Calculations on rhombohedral Zn6MgSe6Te [R3m] (on the lattice of MgCd6Se6Te) with DFT-HSE06 yield a computed E_g of 0.90 eV. With r²SCAN+D3(BJ), we obtain for LiKSO4 [I-4] (remark: doubtful) an orientationally averaged effective hole mass (harmonic average) of 7.038 m₀. Calculations on hexagonal AlHf2O [P63/mmc] (on the lattice of Ti2AlO) with DFT-HSE06 yield a computed E_g of 0.00 eV. With MACE-MPA-0+D3(BJ) (machine-learned potential), we obtain for tetragonal AlLi2BS4 [I-4] a B_0 of 65 GPa. Calculations on tetragonal Mg2BaAs2 [I4/mmm] (on the lattice of BaMg2P2) with DFT-r2SCAN yield an avg. NN distance r_NN of 2.797 angstrom and an average distance from the As site to its 4 nearest neighbors of 2.623 angstrom. Calculations on hexagonal Sc2GeTe [P63/mmc] (+2.4% uniaxial strain along [11-20]) with DFT-r2SCAN yield an atomic volume of 23.7 Å³ per atom. Calculations on orthorhombic ZnAg2GeS2Te2 [Fmm2] with PET-OMat-S (machine-learned potential) (remark: without LO-TO splitting) yield a highest optical phonon frequency at Γ of 289 cm-1. With optB88-vdW, we obtain for cubic Al4NbLu [F-43m] a B_0 of 109 GPa.